DFT results

Compound; System; Theory; Remark; Result
In-Ga-Zn oxide (amorphous, 3:1:1 metal atomic ratio); "In atom (bonded to 5 O; 2.97 Å from the defect) at interstitial H (charge -1; as a hydroxyl; nearest metals In at 2.7 Å, In at 2.8 Å, In at 2.9 Å, In at 3.0 Å and Zn at 3.1 Å)"; LAK on r²SCAN geometries; "such values missed their lab check, which had only other elements; a learned potential made the glass; metals trap two of the electrons, and in HSE06 such forms are almost never as stable as charge +1; includes a lasting rearrangement of the glass"; C_Q (e²qQ/h) of ¹¹⁵In 72 MHz
NH₂NH(a) → NH₂(a) + NH(a) on the rhodium (111) surface; -; RPBE//rev-vdW-DF2; -; transition-state energy relative to the adsorbed reactant 0.70 eV
amorphous Ga₂O₃; "Ga atom (bonded to 4 O; 3.78 Å from the defect) at interstitial H (charge -1; as a hydroxyl; nearest metals Ga at 2.5 Å, Ga at 2.6 Å, Ga at 2.6 Å, Ga at 2.7 Å and Ga at 3.0 Å)"; r²SCAN; "not checked against measurements; a learned potential made the glass; metals trap two of the electrons, and in HSE06 such forms are almost never as stable as charge +1; without the cell's charged background, about 0.2 eV higher per unit of positive charge; with the core hole its sign may differ"; "Ga 1s binding energy shift in the initial-state approximation, relative to the Ga mean in the pristine film -0.28 eV; initial-state contribution to the Ga 1s binding energy shift, referenced to the same atom with no defect present -0.23 eV"
wurtzite AlN with 8.33% Lu on the cation sublattice; (0001) film at +3% biaxial strain, one quasi-random Al44Lu4N48 cell, single domain; r²SCAN+rVV10; not checked against measurements; "elastic stiffness coefficient c11 (Voigt notation) 322 GPa; elastic stiffness coefficient c12 (Voigt notation) 106 GPa; elastic stiffness coefficient c13 (Voigt notation) 111 GPa; elastic stiffness coefficient c33 (Voigt notation) 254 GPa; elastic stiffness coefficient c44 (Voigt notation) 125 GPa"
otherwise unpassivated InN(10-10) surface; "reaction Mg(C5H5)2(g) + NH2* → NH(MgC5H5)* + C5H6(g) (exchange with a surface group; the two bonds swap partners) at a surface In atom, a neighbouring N bears H, 1.61 nm² cell"; RPBE//r²SCAN+rVV10; "not checked against measurements; a higher saddle may lie on the way; a lower path may exist; the saddle covers only a later part of the step; the surface rearranged as it relaxed"; "activation energy relative to the initial point of the path 1.96 eV; ΔE‡ measured from the infinitely separated reactants 1.33 eV; Ea,rev (from adsorbed products) 1.19 eV"
In-Ga-Zn oxide (amorphous, 4:1:1 metal atomic ratio); "Ga atom (neighbours O at 1.88, 1.90, 1.92 and 1.96 Å; H at 1.79 Å; nearest metal In at 3.11 Å; 1.79 Å from the defect) at an O vacancy holding one H (charge +1; as H on metal; the missing O was bonded to 2 In, 1 Ga and 1 Zn; nearest metals Ga at 2.0 Å, Zn at 2.2 Å, In at 2.4 Å, In at 2.6 Å and In at 2.8 Å)"; r²SCAN ΔSCF; "not checked against measurements; a learned potential made the glass; without the cell's charged background, about 0.2 eV higher per unit of positive charge"; Ga 2p core-level binding energy shift relative to the Ga average in the defect-free film -0.01 eV
SiF₃-N(SiH₃)₂ + H₃PO₄ reaction in water (Si–N bond breaking, silicon nitride cluster model); 3 further explicit waters, etchant at 1 mol/L, associative path; ωB97M-V/SMD//B3LYP-D4; "this method missed its lab check; the change with temperature is unreliable; ωB97M-V's Si-N barriers are far below those from measured etch rates"; "effective activation Gibbs energy at 80 °C (maximum rise above the lowest preceding minimum, reactants included) 56.3 kJ/mol; log10 of the Eyring rate constant per bond (s⁻¹) at 80 °C and 1 M etchant 4.5; effective activation Gibbs energy at 160 °C (maximum rise above the lowest preceding minimum, reactants included) 74.2 kJ/mol; log10 of the Eyring rate constant per bond (s⁻¹) at 160 °C and 1 M etchant 4.0"
In-Ga-Zn oxide (amorphous, 5:1:6 metal atomic ratio); "O atom (bonded to 2 In and 1 Zn; to 2 In and 2 Zn without the defect; 3.58 Å from the defect) at interstitial H (charge -1; as a hydroxyl; nearest metals In at 2.5 Å, In at 2.6 Å, Zn at 2.6 Å, Zn at 2.7 Å and In at 2.9 Å)"; r²SCAN; "such values missed their lab check; a learned potential made the glass; it may ionize in a larger cell; metals trap two of the electrons, and in HSE06 such forms are almost never as stable as charge +1; includes a lasting rearrangement of the glass; the sign means little, as η is near 1"; "¹⁷O NMR quadrupolar coupling parameter C_Q 3.30 MHz; EFG asymmetry parameter η 0.95"
splitting of COOH* into CO* and OH* on the Mo₃Si(110) surface with silicon as the outermost layer; -; rev-vdW-DF2; "this method missed its lab check; the saddle is mainly another motion than the bond's breaking"; transition-state energy relative to the adsorbed reactant 0.59 eV
cuprite Cu₂O; P-on-O substitution (P(O)); HSE; this charge state isn't settled; "closest phosphorus–copper distance, charge state +1 2.11 Å; displacement of P from the lattice site in charge state +1 0.18 Å"
the gas-phase dissociative electron attachment e⁻ + TiCl3(OSiH3) → TiCl3 + SiH3O⁻; -; B2GP-PLYP-D3(BJ)//ωB97X-D3(BJ); not checked against measurements; thermochemical onset at 0 K 1.77 eV
wurtzite Al0.67Sc0.33N with Zn on 6.25% of the cation sites and compensating vacancies on 2.08% of the N sites; stress-free, one quasi-random Al29Sc16Zn3N47 cell; DFT-LDA; not checked against measurements; "lattice constant a 3.257 Å; lattice constant c 4.932 Å"